[r2SCAN] BiSc₂As in R3̄m, #166: elastic constant (C11) = 129 GPa, elastic constant (C12) = 42.3 GPa, elastic constant (C13) = 56.0 GPa, elastic constant (C33) = 122 GPa, elastic constant (C44) = 58.1 GPa, elastic constant (C14) = 15.1 GPa
[r2SCAN] Mn3CoP2 in Pmc21: elastic constant (C11) = 287 GPa, elastic constant (C12) = 131 GPa, elastic constant (C13) = 83.5 GPa, elastic constant (C22) = 349 GPa, elastic constant (C23) = 86.0 GPa, elastic constant (C33) = 277 GPa
[r2SCAN+rVV10] Rb2(C6HO4Cl2)2(C6H2O4Cl2)·6H2O in P-1: elastic constant (C45) = 1.6 GPa, elastic constant (C46) = 1.3 GPa, elastic constant (C56) = 0.2 GPa
[r2SCAN] In₃PdRhTi₃ in P6̄, #174: elastic constant (C11) = 206 GPa, elastic constant (C12) = 96.5 GPa, elastic constant (C13) = 94.3 GPa, elastic constant (C33) = 147 GPa, elastic constant (C44) = 61.9 GPa
[r2SCAN] IrCoHf₂ in Fm3̄m, #225: elastic constant (C11) = 264 GPa, elastic constant (C12) = 145 GPa, elastic constant (C44) = 83.2 GPa
[r2SCAN] Pd13Se2 in P-1: elastic constant (C45) = 4.2 GPa, elastic constant (C46) = -0.7 GPa, elastic constant (C56) = -7.0 GPa
[r2SCAN] Ga₈SbAs₇ in F4̄3m, #216: elastic constant (C11) = 112 GPa, elastic constant (C12) = 47.7 GPa, elastic constant (C44) = 57.1 GPa
[r2SCAN+rVV10] C₂₀H₁₄F₄I₂N₄O₂ in P1̄, #2: elastic constant (C44) = 4.0 GPa, elastic constant (C55) = 13.4 GPa, elastic constant (C66) = 5.4 GPa, elastic constant (C14) = -1.3 GPa, elastic constant (C15) = -7.9 GPa, elastic constant (C16) = 1.4 GPa
[r2SCAN] Au7Sn in C2/m: elastic constant (C46) = -0.4 GPa
[r2SCAN] GaRu₅Sc₆ in Immm, #71: elastic constant (C44) = 59.2 GPa, elastic constant (C55) = 76.5 GPa, elastic constant (C66) = 59.3 GPa
[r2SCAN] beta-zinc phosphate: elastic constant (C44) = 53.2 GPa, elastic constant (C55) = 31.4 GPa, elastic constant (C66) = 35.7 GPa, elastic constant (C15) = 13.6 GPa, elastic constant (C25) = -4.3 GPa, elastic constant (C35) = -9.3 GPa
[r2SCAN] InPd₆Sr₂Ge in C2/m, #12: elastic constant (C11) = 110 GPa, elastic constant (C12) = 61.9 GPa, elastic constant (C13) = 57.8 GPa, elastic constant (C22) = 119 GPa, elastic constant (C23) = 54.6 GPa, elastic constant (C33) = 106 GPa
[r2SCAN+rVV10] ikunolite (Bi₄S₃): elastic constant (C11) = 81.6 GPa, elastic constant (C12) = 38.0 GPa, elastic constant (C13) = 28.8 GPa, elastic constant (C33) = 30.9 GPa, elastic constant (C44) = 22.0 GPa, elastic constant (C14) = 12.5 GPa
[r2SCAN] SnIn₂Zr₉ in P4/mmm, #123: elastic constant (C11) = 141 GPa, elastic constant (C12) = 82.8 GPa, elastic constant (C13) = 82.2 GPa, elastic constant (C33) = 141 GPa, elastic constant (C44) = 77.0 GPa, elastic constant (C66) = 76.4 GPa
[r2SCAN] MgZnAl3 in P21/m: elastic constant (C11) = 91.4 GPa, elastic constant (C12) = 47.8 GPa, elastic constant (C13) = 52.3 GPa, elastic constant (C22) = 116 GPa, elastic constant (C23) = 55.1 GPa, elastic constant (C33) = 101 GPa
[r2SCAN] WErO₄Br in P1̄, #2: elastic constant (C44) = 16.6 GPa, elastic constant (C55) = 27.0 GPa, elastic constant (C66) = 19.1 GPa, elastic constant (C14) = -0.1 GPa, elastic constant (C15) = 4.1 GPa, elastic constant (C16) = 4.0 GPa